Calculated properties

- tetragonal TlGaAl2As4 (space group I-4): r2SCAN+rVV10 E_f -0.38 eV per atom
- monoclinic copper scandium oxide (space group P2/c): HSE06 E_f -2.47 eV per atom
- monoclinic BeCo2N2 (space group Pm): r2SCAN E_f -0.04 eV per atom
- rutile-type ZrO2 (space group P42/mnm): r2SCAN E_f -3.68 eV per atom [experiment: ZrO2 (baddeleyite, P21/c): formation enthalpy = -258.2 kcal/mol]
- cubic potassium trithioantimonate(III) (space group P213): r2SCAN+rVV10 E_f -1.17 eV per atom
- cubic Nb12GaGe3 (space group Fm-3): r2SCAN E_f -0.31 eV per atom
- monoclinic IrV2O6 (space group P21/c): r2SCAN E_f -2.07 eV per atom
- tetragonal MgHgSe2 (space group I-42d): r2SCAN E_f -0.85 eV per atom